First-principles data

| formula | system | method | remark | result |
|---|---|---|---|---|
| nitrogen vacancy with an added hydrogen atom near the interface of SiO2 deposited on the polar faces of GaN | 5.9 Å deep in GaN, interface 2, N-face (000-1) GaN/SiO2 | HSE06 | one site in one model; the passivant doesn't stay bonded at the defect; an unsure charge correction; its depth differs with its charge; this method missed its lab check | thermodynamic charge-state transition energy (+4/+2) from the valence band top of GaN 0.32 eV |
| N vacancy close to the GaN(0001)/HfO2 interface | GaN side of interface 1, the Ga-face (0001) of GaN facing HfO2, 1.5 Å in, 4 Ga neighbours | HISS | one site in one model; one charge is only metastable; not converged with the cell's size; the same calculation in HSE06 missed its lab check | thermodynamic charge-state transition energy (-1/-2) from the valence band top of GaN 4.35 eV; thermodynamic charge-state transition energy (-1/-3) from the valence band top of GaN 4.36 eV; thermodynamic charge-state transition energy (-2/-3) from the valence band top of GaN 4.38 eV |
| N vacancy decorated with 2 H atoms in the interfacial region of Al2O3 on GaN(0001) | 6.2 Å deep in GaN, interface 2, N-face (000-1) GaN/Al2O3 | r2SCAN | one site in one model; a metastable level in HSE06; the passivant doesn't stay bonded at the defect; the same calculation in HSE06 missed its lab check | thermodynamic charge-state transition energy (+3/+2) from the valence band top of GaN 1.04 eV |
| nitrogen dangling bond with three Ga neighbours plus an added F atom, near the interface of Si3N4 grown on the polar faces of GaN | 1.1 Å deep in GaN, interface 2, N-face (000-1) GaN/Si3N4 | HSE06 | one site in one model; a lower structure may be missing; the passivant doesn't stay bonded at the defect; the defect moves or rebonds away from this site; its depth differs with its charge; this method missed its lab check | thermodynamic charge-state transition energy (-1/-2) from the valence band top of GaN 1.71 eV |
| N vacancy decorated with 2 H atoms in the interfacial region of Al2SiO5 on GaN(0001) | 1.5 Å deep in GaN, interface 1, Ga-face (0001) GaN/Al2SiO5 | r2SCAN | one site in one model; the defect moves or rebonds away from this site; includes a wider rearrangement of the stack; its depth differs with its charge; the same calculation in HSE06 missed its lab check | thermodynamic charge-state transition energy (+3/+1) from the valence band top of GaN 1.18 eV |
| gallium vacancy in the vicinity of the interface between a pseudomorphic Al0.25Ga0.75N layer and GaN(0001) | interface 2: N-polar GaN(000-1) in contact with Al0.25Ga0.75N, site 3.5 Å into Al0.25Ga0.75N with 4 N neighbours | HISS | one site in one model; a metastable level in HSE06; the defect moves or rebonds away from this site; includes a wider rearrangement of the stack; a broken-symmetry spin state; the same calculation in HSE06 missed its lab check | thermodynamic charge-state transition energy (+2/+1) from the valence band top of GaN 0.21 eV |
| gallium vacancy in the vicinity of the interface between a pseudomorphic Al0.5Ga0.5N layer and GaN(0001) | 3.6 Å inside GaN from its Ga-polar (0001) interface with Al0.5Ga0.5N (interface 1), bonded to 4 N | HSE06 | one site in one model; the defect moves or rebonds away from this site; this method missed its lab check | thermodynamic charge-state transition energy (+3/0) from the valence band top of GaN 0.85 eV; (+3/0) charge transition level below the CBM of GaN 2.36 eV; thermodynamic charge-state transition energy (+3/0) from the valence band top of Al0.5Ga0.5N 1.28 eV; (+3/0) charge transition level below the CBM of Al0.5Ga0.5N 2.87 eV |